First-principles data

compound & system & method & remark & result \\
\hline
gaseous VCl4 & name: vanadium tetrachloride & ωB97X-D3(BJ) & - & net Hirshfeld charge on the V atom 0.34 e; net charge on each Cl atom from Hirshfeld population analysis -0.09 e; integrated spin density on the V atom (Hirshfeld partitioning) 0.93; Hirshfeld spin density on each chlorine atom 0.02 \\
gaseous V(O)H⁺ & doublet, cation of: hydridooxovanadium & ωB97X-D3(BJ) & - & net Hirshfeld charge on the V atom 1.16 e; net Hirshfeld charge on the O atom -0.14 e; net Hirshfeld charge on the H atom -0.03 e; integrated spin density on the V atom (Hirshfeld partitioning) 1.15; integrated spin density on the O atom (Hirshfeld partitioning) -0.13; integrated spin density on the H atom (Hirshfeld partitioning) -0.02 \\
gaseous VI2⁻ & quintet, anion of: vanadium diiodide & ωB97X-D3(BJ) & - & net Hirshfeld charge on the V atom -0.11 e; net charge on each I atom from Hirshfeld population analysis -0.45 e; integrated spin density on the V atom (Hirshfeld partitioning) 3.83; Hirshfeld spin density on each iodine atom 0.09 \\
gaseous V(OH)3⁻ & quartet, anion of: trihydroxovanadium & ωB97X-D3(BJ) & - & net Hirshfeld charge on the V atom 0.13 e; Hirshfeld charge per hydroxo ligand -0.38 e; integrated spin density on the V atom (Hirshfeld partitioning) 2.82; spin population on each coordinated hydroxide from Hirshfeld analysis 0.06 \\
gaseous VCl3(OEt) & name: trichloro(ethoxo)vanadium & ωB97X-D3(BJ) & - & net Hirshfeld charge on the V atom 0.42 e; lowest Hirshfeld (stockholder) charge at any one chlorine centre -0.15 e; highest net charge on an individual chlorine atom from Hirshfeld population analysis -0.12 e; ethoxide ligand charge (Hirshfeld) -0.01 e; integrated spin density on the V atom (Hirshfeld partitioning) 0.93; minimum stockholder (Hirshfeld) spin population at an individual Cl atom 0.00 \\
gaseous VO(OiPr)2 & name: diisopropoxooxovanadium & ωB97X-D3(BJ) & - & net Hirshfeld charge on the V atom 0.58 e; Hirshfeld charge q of the O atom bonded only to the central V -0.36 e; Hirshfeld charge on each isopropoxo ligand -0.11 e; integrated spin density on the V atom (Hirshfeld partitioning) 1.02; Hirshfeld spin population on the terminal O atom bonded to the central V -0.03; Hirshfeld spin population on each isopropoxo ligand 0.01 \\
gaseous V(OH)2⁺ & triplet, cation of: dihydroxovanadium & ωB97X-D3(BJ) & - & net Hirshfeld charge on the V atom 1.05 e; Hirshfeld charge per hydroxo ligand -0.02 e; integrated spin density on the V atom (Hirshfeld partitioning) 2.09; spin population on each coordinated hydroxide from Hirshfeld analysis -0.04 \\
gaseous VBr4⁻ & triplet, anion of: vanadium tetrabromide & ωB97X-D3(BJ) & - & net Hirshfeld charge on the V atom 0.16 e; net charge on each Br atom from Hirshfeld population analysis -0.29 e; integrated spin density on the V atom (Hirshfeld partitioning) 1.85; Hirshfeld spin density on each bromine atom 0.04 \\
gaseous V(NMe2)⁺ & quartet, cation of: (dimethylamido)vanadium & ωB97X-D3(BJ) & - & net Hirshfeld charge on the V atom 0.83 e; sum of Hirshfeld atomic charges in the dimethylamido ligand 0.17 e; integrated spin density on the V atom (Hirshfeld partitioning) 3.06; sum of Hirshfeld atomic spin populations over the dimethylamido ligand -0.06 \\
gaseous VCp2 & name: bis(cyclopentadienyl)vanadium & ωB97X-D3(BJ) & - & net Hirshfeld charge on the V atom 0.16 e; partial charge per Cp ligand (Hirshfeld) -0.08 e; integrated spin density on the V atom (Hirshfeld partitioning) 2.61; Hirshfeld spin population on each cyclopentadienyl ligand 0.20 \\
gaseous V(OH)4⁻ & triplet, anion of: tetrahydroxovanadium & ωB97X-D3(BJ) & - & net Hirshfeld charge on the V atom 0.36 e; Hirshfeld charge per hydroxo ligand -0.34 e; integrated spin density on the V atom (Hirshfeld partitioning) 1.81; spin population on each coordinated hydroxide from Hirshfeld analysis 0.05 \\
gaseous V(NH2)⁺ & quartet, cation of: amidovanadium & ωB97X-D3(BJ) & - & net Hirshfeld charge on the V atom 1.00 e; q_Hirshfeld(NH2 ligand) 0.00 e; integrated spin density on the V atom (Hirshfeld partitioning) 3.06; Hirshfeld spin population on the NH2 ligand -0.06 \\
gaseous V(NEtMe)3 & name: tris(ethylmethylamido)vanadium & ωB97X-D3(BJ) & - & net Hirshfeld charge on the V atom 0.38 e; least positive Hirshfeld charge on one ethylmethylamido ligand -0.14 e; most positive Hirshfeld charge on one ethylmethylamido ligand -0.11 e; integrated spin density on the V atom (Hirshfeld partitioning) 1.94; lowest Hirshfeld spin population on one ethylmethylamido ligand -0.01; highest Hirshfeld spin population on one ethylmethylamido ligand 0.04 \\
gaseous VBr⁻ & quartet, anion of: vanadium monobromide & ωB97X-D3(BJ) & a ground state's spin is unsure & net Hirshfeld charge on the V atom -0.53 e; net Hirshfeld charge on the Br atom -0.47 e; integrated spin density on the V atom (Hirshfeld partitioning) 2.95; integrated spin density on the Br atom (Hirshfeld partitioning) 0.05 \\
gaseous V(SiH3)Cl3⁻ & triplet, anion of: trichloro(silyl)vanadium & ωB97X-D3(BJ) & - & net Hirshfeld charge on the V atom 0.16 e; Hirshfeld charge of the silyl group -0.27 e; net charge on each Cl atom from Hirshfeld population analysis -0.30 e; integrated spin density on the V atom (Hirshfeld partitioning) 1.89; net spin on the silyl (SiH₃) ligand in the Hirshfeld scheme -0.03; Hirshfeld spin density on each chlorine atom 0.05 \\
gaseous VOF & name: fluorooxovanadium & ωB97X-D3(BJ) & - & net Hirshfeld charge on the V atom 0.74 e; net Hirshfeld charge on the O atom -0.41 e; net Hirshfeld charge on the F atom -0.34 e; integrated spin density on the V atom (Hirshfeld partitioning) 2.12; integrated spin density on the O atom (Hirshfeld partitioning) -0.14; integrated spin density on the F atom (Hirshfeld partitioning) 0.01 \\
gaseous VO(NH2)3 & name: triamidooxovanadium & ωB97X-D3(BJ) & - & net Hirshfeld charge on the V atom 0.54 e; net Hirshfeld charge on the O atom -0.31 e; net Hirshfeld charge per NH₂ group -0.08 e \\